Simulation summary

| compound | case | functional | remark | result |
|---|---|---|---|---|
| wurtzite ZnO with Sc on 8.33% of the cation sites and compensating vacancies on 4.17% of the cation sites | stress-free, one quasi-random Zn42Sc4O48 cell, single domain | DFT (LDA) | not checked against measurements | piezoelectric stress constant e31 -0.57 C/m2; piezoelectric stress constant e15 -0.42 C/m2; effective thin-film piezoelectric coefficient e31,f -1.75 C/m2 |
| polar orthorhombic (Pca21) ZrO2 with Si on 3.12% of the cation sites and Ti on 3.12% of the cation sites | stress-free, one quasi-random Zr30SiTiO64 cell, single domain, axis 1 the long one and 3 along the polarization as counted from fluorite | DFT-PBEsol | not checked against measurements; the polar phase is strongly distorted | piezoelectric stress constant e31 -1.18 C/m2; piezoelectric stress constant e32 -2.47 C/m2; piezoelectric stress constant e15 -0.15 C/m2; piezoelectric stress constant e24 1.19 C/m2 |